Simulation summary

amorphous InGaZnO₄ (a-InGaZnO₄), Zn atom (bonded to 4 O; 3.46 Å from the defect) at an O vacancy holding one H (charge +1; as H on metal; the missing O was bonded to 1 Ga and 2 Zn; nearest metals Zn at 1.8 Å, Zn at 2.6 Å, Ga at 3.5 Å, Zn at 3.6 Å and Zn at 3.6 Å) by LAK on r2SCAN geometries (remark: such values missed their lab check; a learned potential made the glass; includes a lasting rearrangement of the glass) -> ⁶⁷Zn NMR quadrupolar coupling parameter C_Q -24.9 MHz